DFT results

We ran the free ion's multiplets on DyAs (Fm-3m) and found that its theoretical free-ion effective moment per f ion at room temperature is 10.6 Bohr magnetons.
When YbTiN₂ (R-3m, #166) is calculated with the free ion's multiplets, the theoretical free-ion effective moment per f ion at room temperature is 4.5 Bohr magnetons.
When LiGdIrH6 (F-43m) is calculated with the free ion's multiplets, the theoretical free-ion effective moment per f ion at room temperature is 7.9 Bohr magnetons.
We ran the free ion's multiplets on NaHoTi₂O₆ (Pmn2₁, #31) and found that its theoretical free-ion effective moment per f ion at room temperature is 10.5 Bohr magnetons.
When YbAuHg (P-62m) is calculated with the free ion's multiplets, the theoretical free-ion effective moment per f ion at room temperature is 0.00 Bohr magnetons.